Computed values

| Crystal | Space group | Theory | Remark | Net magnetic moment [μB/atom] |
|---|---|---|---|---|
| HoRuGa₃ | Pm-3m | DFT (r2SCAN) | 4f moments left out | 0.00 |
| DyNiIn | P-62m | DFT (r2SCAN) | 4f moments left out | 0.00 |
| Pb₃BiO₄I | Cmcm | HSE06+D3 | - | 0.00 |
| VFeAs₂ | P2₁/m | DFT (r2SCAN) | - | 0.00 |
| pyrite-type platinum diantimonide | Pa-3 | r2SCAN+rVV10 | - | 0.00 |
| LiPtAlSi | F-43m | DFT (r2SCAN) | - | 0.00 |
| aluminum arsenate | Cmcm | DFT (PBEsol) | - | 0.00 |
| Pb₂HfGeO₆ | R3 | r2SCAN+rVV10 | - | 0.00 |
| rubidium lead bromide | Cmcm | r2SCAN+rVV10 | - | 0.00 |
| Pd8P | P4/nmm | DFT (r2SCAN) | the magnetic order is undecided | 0.07 |
| TiPtAu | P4/nmm | DFT (r2SCAN) | - | 0.00 |
| In4TiGe3O14 | P21/m | DFT (r2SCAN) | - | 0.00 |
| CaCo₃ | R-3m | DFT (r2SCAN) | - | 1.17 |
| Tb2RuGe2 | C2/m | DFT (r2SCAN) | 4f moments left out | 0.00 |
| RbYCu₂Sb₂ | P-3m1 | DFT (r2SCAN) | - | 0.00 |
| AcAlN₂ | P2₁/c | r2SCAN+rVV10 | - | 0.00 |